Simulation summary

r²SCAN gives trigonal MgPb3Sn2S6 (P3m1) a calculated ε(lowest unoccupied) − ε(highest occupied) of 0.142 eV.